DFT-r2SCAN predicts that a nearest-neighbor Sc_Hf–Liᵢ pair in monoclinic HfO₂ (P2₁/c) (charge 0, atom: Li with 5 O at 1.85 to 2.09 Å, 1 Sc at 2.36 Å and 1 Hf at 2.63 Å, part of the defect) has a ground-state Bader charge of Li of 0.83 e. DFT-r2SCAN gives amorphous Ta₅₀N₃₂O₁₈ with one Ta atom replaced by Li (mean across local environments, one per site) (remark: a learned potential made the glass) a q_Bader(Li) of 0.86 e, a volume assigned to lithium by Bader partitioning of the charge density of 2.9 Å3, a m_Li of 0 μ_B and a distance between Li and the closest atom of 1.96 Å. DFT-r2SCAN predicts that the Liᵢ defect in hexagonal NbN (niobium nitride) (P6̄m2) has a Li Bader charge of 0.76 e, a Li site moment, m(Li) of 0 μ_B, a defect relaxation volume of 6.3 Å3 and a d_min(Li-N) of 1.75 Å. DFT-r2SCAN gives interstitial Li in TiSi2 (Cmcm) a Li Bader charge of 0.76 e, a Li site moment, m(Li) of 0 μ_B, a defect relaxation volume of 12.2 Å3 and a d_min(Li-Si) of 2.08 Å.